Computed values

Formula & System & Functional & Remark & Isotropic C$\bar{1}$3 hyperfine parameter of the atom with the largest spin population, charge 0 [MHz] \\
\hline
a Si vacancy near the interface of SiO2 on 4H-SiC(1-100) & 3.7 Å into the 4H-SiC from interface 1, at a site bonded to 4 C & HSE06 hybrid DFT & one site in one model; the defect moves or rebonds away from this site; this method missed its lab check & 59.4 \\